Calculated properties

According to rev-vdW-DF2, the reaction HCOOH* → HCO* + OH* on Ru(0001) precovered with 1.3 hfac per nm² (1.59 nm² cell, hfac: hexafluoroacetylacetonate) (remark: this method missed its lab check on clean surfaces' barriers) has a reverse activation barrier from the separately adsorbed products of 0.75 eV.